Computed values

## parallel bilayer of HfSe2 on GaSe in AbbA AbC stacking, stacking listed bottom to top, anions in uppercase, layers strained to a common in-plane lattice constant
DFT-LDA results
remark: not checked against measurements
energy relative to AbbA BcA stacking: 69.28 meV per unit cell
interlayer spacing between the facing atomic planes: 3.642 Å
electrostatic potential step (vacuum above minus below): -177.8 mV

## an adlayer of atomic F on N-terminated ε-TaN(10-11), 1.12 nm² cell
rev-vdW-DF2 results
remark: not checked against measurements
mean formation energy per adsorbate (0.9 per nm², against F2(g)): -5.08 eV
mean formation energy per adsorbate (3.6 per nm², against F2(g)): -5.07 eV
mean formation energy per adsorbate (7.1 per nm², against F2(g)): -4.75 eV
mean formation energy per adsorbate (10.7 per nm², against F2(g)): -4.44 eV
mean formation energy per adsorbate (12.5 per nm², against F2(g)): -4.22 eV

## adlayer of IrCp on Ir(111), surface cell area 1.61 nm²
RPBE//rev-vdW-DF2 results
remark: not checked against measurements
mean formation energy per adsorbate (4.3 per nm², against Ir(s), CH4(g) and H2(g)): 7.12 eV

## Al2O3 on Al0.25Ga0.75N(0001), Al atom (bonded to 5 O at 1.83 to 1.97 Å; 1.7 Å into the amorphous Al2O3 from the interface at the Ga face (0001) of Al0.25Ga0.75N) in a stack
HSE06 hybrid DFT results
remark: one small model of the interface; the glass has partly ordered
intrinsic-atomic-orbital (IAO) charge of Al (ground state): 1.33 e